Computed values

crystal & space group & case & theory & remark & result \\
\hline
cubic Y$_2$O$_3$ & - & nitrogen atom occupying an oxygen lattice site complexed with a calcium atom occupying an yttrium lattice site, charge +2, spin 1, on the Y site with 6 O at a mean 2.28 Å, about C1 symmetry, nucleus: O with 4 Y at 2.28 to 2.31 Å, 2.89 Å from the atom with the most spin & DFT-HSE06 & - & ¹⁷O HFC principal value A$_{ii}$ (lowest in magnitude) -0.30 MHz; ¹⁷O principal hyperfine coupling constant (middle by magnitude) -0.34 MHz; ¹⁷O principal hyperfine coupling constant (largest in magnitude) -7.14 MHz; core contribution to the ¹⁷O Fermi contact term 1.70 MHz \\
BP:Si (F-43m, [Si] = 2.7×10²¹ cm⁻³, 6.25% of the B sublattice) & - & periodically repeated neutral dopants, lattice constants fixed at the undoped r2SCAN values, no SOC & TASK on r²SCAN geometries & not checked against measurements & free-electron count per dopant 1 \\
Si$_3$N$_4$ on polar-face Al$_{0.25}$Ga$_{0.75}$N & - & Si atom (bonded to 3 N at 1.71 to 1.77 Å and 1 Se at 2.29 Å; bonded to the added Se; 2.1 Å into the amorphous Si3N4 from the interface at the metal face (0001) of Al0.25Ga0.75N) at an N dangling bond (backed by two Si and one Al) with Se in place of the N (charge +1; spin moment 1 μB; 1.4 Å into the amorphous Si3N4 from the interface at the metal face (0001) of Al0.25Ga0.75N) in a stack & HSE06 ΔSCF & atoms' shifts narrowly missed their lab check; one small model of the interface; the mean of any spin-split line; its carriers may lie in a trap of the stack's own; the frozen core made Si's shifts 12% too large in test molecules & defect-induced shift in the Si 2p binding energy of the same atom 0.01 eV \\
cubic Ni$_3$Al & Pm-3m, No. 221 & L1₂ structure, shear on (111) along [11-2], all other stresses relaxed & RPBE & the same calculation in PBEsol missed its lab check; in PBEsol an instability sets in before the peak & theoretical shear strength at the first true-stress peak 4.04 GPa \\
F_O defect in a-In-Ga-Zn-O with a cation ratio of In:Ga:Zn = 2:1:2 & - & threefold O site in the pristine host, with Ga at 1.80 Å, Zn at 1.96 Å and In at 2.10 Å & DFT-r2SCAN & a learned potential made the glass; not checked against measurements; one site in one model & Fermi level, counted upwards from the conduction band minimum, at which the ion takes two electrons and parts into a neutral O vacancy and a distant ion (charge +1) 0.57 eV \\
Si (Fd-3m) doped with 0.463 at.% substitutional N (2.3×10²⁰ cm⁻³) & - & regular array of uncharged dopant atoms, r2SCAN-optimized cell of the undoped host, site point group 3m, spin-orbit effects omitted & TASK on r²SCAN geometries & not checked against measurements; another form is close in energy, and other methods may prefer it & N contribution to the conduction band minimum 1.2 %; conduction band edge spin splitting (minority minus majority) -0.046 eV \\
(CH$_3$)$_3$CNH$_2$(ads) → CH$_3$C(CH$_2$)(CH$_3$)NH$_2$(ads) + H(ads) on Rh(111) with 1.3 nm⁻² of preadsorbed hexafluoroacetylacetonate & - & 1.57 nm² cell, hfac: hexafluoroacetylacetonate & optB88-vdW//rev-vdW-DF2 & the same calculation in rev-vdW-DF2 missed its lab check on clean surfaces' barriers; the clean surface's cell may differ in width & coverage-induced shift of the transition-state energy from its clean-surface value, both relative to the gas phase -0.49 eV \\
perovskite-type SrTiO$_3$ in which barium replaces 2 of the strontium atoms and hafnium replaces 2 of the titanium atoms in 8 formula units & - & monoclinic Cc, single special quasirandom structure at zero stress, pseudocubic axes a ≤ b ≤ c & DFT-PBEsol & not checked against measurements & length of lattice vector a 3.959 angstrom; unit-cell dimension b 3.959 angstrom; c-axis length 3.989 angstrom; V$_{cell}$/Z 62.53 Å^3; average cation–anion–cation bond angle between linked octahedra 167.3 degrees; maximum absolute deviation of the lattice angles α, β, γ from 90° 0.2 degrees \\